Computed values

Ta$_{2}$MoN$_{3}$(110) surface (space group Pmc2$_{1}$, #26), film thickness 8.2 Å
functional: r2SCAN
density of states within about 0.2 eV of the Fermi level: 0.358 states/eV per atom

W$_{2}$Mo$_{2}$Co (space group Cm, #8)
functional: r2SCAN
density of states within about 0.2 eV of the Fermi level: 0.675 states/eV per atom
spin polarisation near the Fermi level: -2.64 %
largest spin moment on one atom: 1.855 μB

CoAu$_{5}$(110) surface (space group P4/mmm, #123), film thickness 8.1 Å
functional: HSE06
remark: doubtful: the cells may be in different spin or electronic states, so their differences needn't come from the stated change
density of states within about 0.2 eV of the Fermi level: 0.291 states/eV per atom
spin polarisation near the Fermi level: -9.74 %
largest spin moment on one atom: 2.069 μB

SrCuGa$_{2}$Al(100) surface (space group I$\bar{4}$m2, #119), film thickness 8.4 Å
functional: r2SCAN
density of states within about 0.2 eV of the Fermi level: 0.485 states/eV per atom

HfPdAgIn(110) surface (space group F$\bar{4}$3m, #216), film thickness 7.0 Å
functional: r2SCAN
remark: doubtful
density of states within about 0.2 eV of the Fermi level: 0.717 states/eV per atom

PdRuF$_{6}$(10$\bar{1}$0) surface (space group R$\bar{3}$, #148), film thickness 4.3 Å
functional: PBEsol
density of states within about 0.2 eV of the Fermi level: 0.277 states/eV per atom
spin polarisation near the Fermi level: -87.30 %
largest spin moment on one atom: 1.447 μB

Pd$_{2}$AsTe(11$\bar{2}$0) surface (space group P$\bar{6}$m2, #187), film thickness 7.9 Å
functional: MGGAC
density of states within about 0.2 eV of the Fermi level: 0.459 states/eV per atom

AgCuIn2Bi2 (space group F222)
functional: r2SCAN+SOC
density of states within about 0.2 eV of the Fermi level: 0.407 states/eV per atom